{"formula": "ordered Hf₀.₅Ti₀.₅As₀.₅P₀.₅", "sg": "P3̄m1", "case": "Pb_As, site fraction 1/8", "xc": "r2SCAN+rVV10", "density of states within about 0.4 eV of the Fermi level [states/eV per atom]": 0.368}
{"formula": "B2 TiRu", "sg": "Pm-3m", "xc": "LDA (VWN)", "density of states within about 0.4 eV of the Fermi level [states/eV per atom]": 0.313}
{"formula": "V₂NbMoS₈", "sg": "Imm2", "case": "Ti_V, site fraction 1/4", "xc": "rVV10", "density of states within about 0.4 eV of the Fermi level [states/eV per atom]": 0.493, "spin polarisation near the Fermi level [%]": 17.59, "net spin moment of the cell [μB]": 3.137, "largest spin moment on one atom [μB]": 0.861}
{"formula": "TiV₂Ta₃Ge₃", "sg": "Amm2", "xc": "DFT-r2SCAN", "density of states within about 0.4 eV of the Fermi level [states/eV per atom]": 0.536, "spin polarisation near the Fermi level [%]": 37.41, "largest spin moment on one atom [μB]": 1.399, "energy of mixing from TiTaGe and VTaGe in the P-62m structure [meV/atom]": 21.42}
{"formula": "BaCaNi4Ge2", "sg": "P-6m2", "case": "Pt substituting for Ni (6-fold site), 1 in 16", "xc": "r2SCAN+rVV10", "density of states within about 0.4 eV of the Fermi level [states/eV per atom]": 0.586}
{"formula": "Sc₄BBr₃Cl₂", "sg": "P1̄", "case": "S_Br (site 1 of 2), site fraction 1/9", "xc": "DFT-PBEsol", "density of states within about 0.4 eV of the Fermi level [states/eV per atom]": 0.385}
{"formula": "CaY₂InN", "sg": "P4/mmm", "case": "Hf_Ca, with 16.7% hafnium", "xc": "r2SCAN+SOC", "density of states within about 0.4 eV of the Fermi level [states/eV per atom]": 0.267}
{"formula": "MgIn₂Ga", "sg": "F222", "xc": "DFT-PBEsol", "density of states within about 0.4 eV of the Fermi level [states/eV per atom]": 0.394}
{"formula": "ThPtIn", "sg": "P6̄2m", "case": "neutral Va_Th, supercell size: 27 atoms", "xc": "DFT-r2SCAN", "density of states within about 0.4 eV of the Fermi level [states/eV per atom]": 0.550}
{"formula": "Zr₃C₂Si", "sg": "P6₃/mmc", "case": "Ga_Si, site fraction 1/8", "xc": "r2SCAN+SOC", "density of states within about 0.4 eV of the Fermi level [states/eV per atom]": 0.267}
{"formula": "Sr2IrPt3Ge4", "sg": "C222", "case": "La substituting for Sr, 1 in 6", "xc": "DFT-PBEsol", "density of states within about 0.4 eV of the Fermi level [states/eV per atom]": 0.454}
{"formula": "Zr4CuC2", "sg": "Cmcm", "case": "neutral B interstitial, 28-atom cell", "xc": "MS1", "density of states within about 0.4 eV of the Fermi level [states/eV per atom]": 0.567}
{"formula": "NiAg₂Cu₅", "sg": "Cm", "xc": "BLYP", "density of states within about 0.4 eV of the Fermi level [states/eV per atom]": 0.469}
{"formula": "TiF", "case": "O_F in a sheet, site fraction 1/18", "xc": "DFT-HSE06", "density of states within about 0.4 eV of the Fermi level [states/eV per atom]": 0.084}
{"formula": "Ti₆Rh₇Al₁₆", "sg": "Fm3̄m", "xc": "rev-vdW-DF2", "density of states within about 0.4 eV of the Fermi level [states/eV per atom]": 0.570}
{"formula": "Ru₆IrAg", "sg": "P4/mmm", "xc": "v2-sregTM", "density of states within about 0.4 eV of the Fermi level [states/eV per atom]": 1.178}